DFT results

When the (Nb_Hf–V_O) defect complex in baddeleyite-type hafnia (charge -3, spin 1, on the O site with 3 Hf at a mean 2.08 Å, about C1 symmetry, nucleus: Nb with 4 O at 2.10 to 2.24 Å and 1 Hf at 2.78 Å, part of the defect and with the most spin) is calculated with r2SCAN on HSE06 geometries (remark: transition-metal guests' couplings missed their lab check; the ground state is unsure; the orbital term is left out, and may be large; in a test radical the isotropic part was over 25% off the all-electron value), the axial part (A∥ − A_iso)/2 of the niobium-93 hyperfine tensor is 16.3 MHz.
We ran RPBE//rev-vdW-DF2 on the reaction N2O* → N2* + O* on Rh(111) precovered with 2.5 Me-amd per nm² (1.57 nm² cell, Me-amd: N,N'-dimethylacetamidinate) and found that its Ea,rev (from separately adsorbed products) is 2.50 eV and its Ea,app (from the gas-phase reactant) is 0.29 eV.
We ran DD-RSH-CAM on the point defect Ru_i in ordered ZnSe0.25S0.75 (P-43m, cubic) (atomically ordered alloy) and found that its nearest-neighbor Ru-S distance (charge state +2) is 2.56 Å, its nearest-neighbor Ru-S distance (charge state +1) is 2.56 Å and its nearest-neighbor Ru-Zn distance (charge state 0) is 2.54 Å.
When two-layer MgCl2 with antiparallel alignment and atomic planes ordered AbC AcB from bottom to top (site letters run upward through the stack, cations lowercase and anions uppercase) is calculated with rev-vdW-DF2 (remark: not checked against measurements), the spacing of the atomic planes bounding the van der Waals gap is 3.096 Å, the electrostatic potential difference (vacuum above minus vacuum below) is -9.1 mV, the interlayer shear mode (SM) frequency for rigid layers is 19.6 cm-1, the LB mode frequency (rigid-layer approximation) is 42.8 cm-1 and the site-averaged interlayer electrostatic potential difference φ_upper − φ_lower is -9.0 mV.
We ran r2SCAN+rVV10 on a BaTiO3/BaSnO3 superlattice (perovskite structure, (111) orientation) (m = 3 and n = 1 cation layers, stress σ = 0, C2) (remark: not checked against measurements) and found that its relative contribution of O orbitals to the VB edge is 0.99, its Ti contribution to the conduction band minimum is 0.90 and its O contribution to the conduction band minimum is 0.07.
We ran HSE06 on the point defect P_i in α-aluminum oxide (R-3c, rhombohedral) (remark: a lower state may be missing; this method missed its lab check on levels) and found that its Franck–Condon relaxation energy on electron trapping by the +4 charge state is 1.91 eV, its average phonon energy for electron capture in charge state +4 is 95 meV, its Huang–Rhys factor S (lower bound, electron capture, q = +4) is 20.1, its configuration-coordinate crossing-point barrier for electron capture by the +4 charge state is 2.21 eV and its luminescence peak if a centre of charge +4 captures an electron radiatively is 4.10 eV.
When the (B_Ga–N_i) defect complex in wurtzite gallium(III) nitride (charge -1, Cs symmetry, local vibrational mode: the 4th highest of 10) is calculated with r2SCAN, the fraction of the mode's kinetic energy on one N atom 1.65 Å from the defect B atom is 0.69, the fractional contribution of the defect's boron atom to the kinetic energy of the mode is 0.10 and the fraction of the mode's kinetic energy on one N atom 1.70 Å from the defect B atom is 0.02.
When a surface Cu atom (bonded to 9 Cu, and to C of the adsorbate; level with the adsorbate-free surface's top heavy atom; one of 3 alike) beside the adsorbed product of the step NMe2* → NMe* + CH3* (earlier: NMe2 is adsorbed alone) on uncovered (111) face of copper (adsorbate coverage of 1.14 per nm²) is calculated with r2SCAN ΔSCF on r2SCAN+rVV10 geometries (remark: its lab check passed, but had no case like this; the product may have lower forms), the Cu 2p3/2 binding energy (referenced to the Fermi level, calibrated to one measured line) is 932.64 eV, the Cu 2p3/2 chemical shift referenced to the substrate's own Cu 2p3/2 line is -0.16 eV, the initial-state component of the Cu 2p3/2 binding energy shift with respect to the substrate line is -0.19 eV and the final-state component of the Cu 2p3/2 CLS (referenced to the substrate line) is 0.03 eV.
When the post-reaction complex for the gas-phase ligand metathesis NiHCl + AlH3 → NiH2 + AlH2Cl (spin triplet) is calculated with ωB97X-D3(BJ), the aluminum–chlorine distance for the bond that the reaction forms is 2.11 Å and the MBO of the Al–Cl bond that forms in the reaction is 1.13.
When the point defect H_i in t-tellurium is calculated with HSE06 (remark: an unsure finite-size correction; spin-orbit coupling matters here, and is left out; a charge may not be stable; this method missed its lab check), the E_CBM - E(0/+1) is 0.04 eV and the E_CBM - E(-1/0) is 0.01 eV.
We ran r2SCAN+rVV10 on Pca2₁ Hf0.5Zr0.5O2 with an uncompensated oxygen-vacancy concentration of 3.12% of the O sublattice (epitaxially strained to the (001) plane of the polar phase at -2% biaxial strain, in its own lowest-energy orientation, single Hf16Zr16O62 SQS) (remark: not checked against measurements) and found that its shortest lattice parameter of the pseudocubic cell is 4.940 Å, its length of the middle pseudocubic axis is 5.142 Å and its largest of the three pseudocubic cell lengths is 5.261 Å.
When the (N_O–N_O) defect complex in monoclinic zirconium dioxide (P21/c, monoclinic) (charge +1, spin 1/2, on the O site with 3 Zr at a mean 2.09 Å and the O site with 3 Zr at a mean 2.09 Å, about C1 symmetry, nucleus: Zr with 6 O at 2.09 to 2.27 Å and 1 N at 2.22 Å, 3.03 Å from the atom with the most spin) is calculated with HSE06 (remark: the isotropic part is numerically unsure by about 3 MHz; the isotropic part lacks core polarization), the ⁹¹Zr hyperfine interaction tensor eigenvalue closest to zero is -54.4 MHz, the zirconium-91 principal hyperfine coupling (intermediate in magnitude) is -54.8 MHz and the ⁹¹Zr hyperfine interaction tensor eigenvalue of greatest magnitude is -73.4 MHz.
When one Na adatom on free-standing monolayer 1H-MoS2 with two S vacancies, one per face at the closest possible separation, under 4% biaxial tensile strain is calculated with r2SCAN+rVV10 (remark: not checked against measurements; the highest hop lies on one face, not in the crossing), the through-plane migration barrier across the sheet from the landing site is 2.77 eV.
When Al_N in the TiN(001)/a-ZrO2/TiN(001) stack with 5.2 excess O per nm² (interface 1, 1.8 Å from the electrode's outermost plane, site with 5 Ti neighbours, 8.6×10¹³ per cm²) is calculated with HSE06 (remark: one site in one model; the defect moves or rebonds away from this site; includes another atom's leaving its site; includes a wider rearrangement of the stack; a hybrid's energy for a metal is a doubtful reference; not checked against measurements), the formation energy at the electrode's Fermi level (against fcc Al and N2 molecules) is -1.27 eV.
When the reaction Cu(hfac)(cod)* + H* → Cu(cod)* + Hhfac* on Al/Cu-terminated θ-CuAl2(101) (Hhfac: hexafluoroacetylacetone (enol), cod: 1,5-cyclooctadiene, hfac: hexafluoroacetylacetonate) is calculated with optB88-vdW//rev-vdW-DF2 (remark: the same calculation in rev-vdW-DF2 missed its lab check; the saddle is only one stage's, and another may be higher; a lower path, on which other bonds change too, may exist; a much lower path may exist; DFT didn't follow the whole path), the activation barrier with respect to the separately adsorbed reactants is 2.40 eV.
We ran PBEsol on aluminum and niobium co-doped HfO2, antipolar orthorhombic phase (Pbca), at 6.25% and 6.25% of cation sites, respectively (epitaxially strained to the (001) plane of the polar phase at 0% biaxial strain, in its own lowest-energy orientation, single Hf28Al2Nb2O64 SQS) (remark: not checked against measurements) and found that its shortest lattice parameter of the pseudocubic cell is 4.980 Å, its length of the middle pseudocubic axis is 5.002 Å and its largest of the three pseudocubic cell lengths is 5.230 Å.
We ran PBEsol on the band of the rock of CH3 bonded to Si (mixed with the symmetric Si-C stretch of CH3 bonded to Si; Si-O stretch of O bonded to C and Si; the 2nd highest in wavenumber of 3 such; 2 modes per cell) at the reacting site after the step O-H* + SiMe3(OMe) → O-SiMe2(OMe)* + CH4 on α-cristobalite SiO2(101) surface with 4.9 single silanol groups per nm² (slab model with a cell area of 1.6 nm²) (remark: not checked against measurements; the product may have lower forms) and found that its IR intensity per cell with the field normal to the surface is 4.3 km/mol.
We ran r2SCAN on an O atom (bonded to 3 In and 1 Zn; 3.78 Å from the defect) at an O vacancy holding two H (charge +2; as one H on metal and a hydroxyl; the missing O was bonded to 4 In; nearest metals In at 2.1 Å, In at 2.3 Å, In at 2.3 Å, In at 2.7 Å and Zn at 3.7 Å) in amorphous InZnO_x (In/Zn = 2/1) (remark: not checked against measurements; a learned potential made the glass; without the cell's charged background, about 0.2 eV higher per unit of positive charge; with the core hole its sign may differ) and found that its initial-state contribution to the O 1s binding energy shift from the average over O atoms in the defect-free film is -0.28 eV and its initial-state ΔBE(O 1s) vs. the same atom without the defect is -0.02 eV.
We ran LDA on monolayer AgSbP2S6 with a CuInP2S6-type structure (structure relaxed starting from a polar configuration) (remark: not checked against measurements; another form is lower than the polar one) and found that its vacuum-aligned VBM (upper-side vacuum) is -5.873 eV and its CB edge position vs. top vacuum level is -4.224 eV.
When the reaction Si-N + H2 → Si-H + H-N of one molecule with one Si-N bond in hydrogenated amorphous silicon carbonitride (SiCN:H) with 21% H (modelled as Si46N32C26H28) (at one 1.74 Å bond picked as typical, with the attacked Si bonded to 2 N and 2 C, and the leaving N to 3 Si at angles of 90° and 129° to the bond) is calculated with PBE0-D3(BJ) on r2SCAN+rVV10 geometries (remark: the glass is a bond-switching model; this glass's gap and easiest reactions may be those of defects), the calculated band gap Eg at Γ of the pristine host (no molecule present) is 3.19 eV and the calculated Γ–Γ gap of the periodic cell at the reactant-complex geometry is 3.25 eV.
We ran ωB97M-V/SMD//B3LYP-D4 with no outer waters on [Ge(C7H4O3)(OH)4]²⁻ dissolved in water (octahedral, singlet, ligand bound by 1 carboxyl O and 1 phenolic O; ligand, in any protonation state: salicylate) and found that its E_HOMO is -8.080 eV, its E_LUMO (possibly a diffuse state) is 0.879 eV, its solvation energy ΔE_solv in implicit solvent is -823.0 kJ mol⁻¹ and its dipole moment relative to the centre of mass is 12.46 D.
We ran rev-vdW-DF2 on H2O adsorbed on Mo(321) precovered with 1.2 C6H6 per nm² (1.67 nm² cell) (remark: this method missed its lab check on clean surfaces; the clean surface's cell may differ in width) and found that its ΔΔE_ads vs. clean surface (positive = weaker binding) is -0.04 eV.
When a surface O atom (bonded to H and 3 Y; 0.5 Å below the adsorbate-free surface's top heavy atom) beside reacted acetic acid (split into C2H3O2 (on Y) and H (on O)) on fluorinated bixbyite Y2O3(111), with 3.1 bridging F per nm² (coverage 0.52 per nm²) is calculated with r2SCAN ΔSCF on r2SCAN+rVV10 geometries (remark: its lab check passed, but had no case like this; other products may be lower), the binding energy Eb of the oxygen 1s level with respect to the vacuum level of the surface without adsorbates (calibrated to one measured line) is 536.68 eV, the O 1s chemical shift referenced to the substrate's own O 1s line is 2.70 eV, the initial-state component of the O 1s binding energy shift with respect to the substrate line is 1.44 eV and the final-state component of the O 1s CLS (referenced to the substrate line) is 1.26 eV.
When a Ga atom (bonded to 4 O; 3.23 Å from the defect) at an O vacancy holding two H (charge 0; as two H on metals; the missing O was bonded to 3 In and 1 Zn; nearest metals In at 2.0 Å, Zn at 2.1 Å, In at 2.2 Å, In at 2.3 Å and Zn at 3.6 Å) in amorphous In-Ga-Zn-O (In:Ga:Zn = 2:1:2) is calculated with HSE06 on r2SCAN geometries (remark: such values missed their lab check; a learned potential made the glass), the quadrupole interaction constant C_Q of the ⁷¹Ga nucleus is -12.7 MHz.